[r2SCAN50] MoSnCu6Se4S4 (Imm2, #44): calculated bandgap energy = 3.92 eV
[DSH] Li2O (Fm-3m): calculated bandgap energy = 8.76 eV [observed: band gap = 8.0 eV (single crystal)]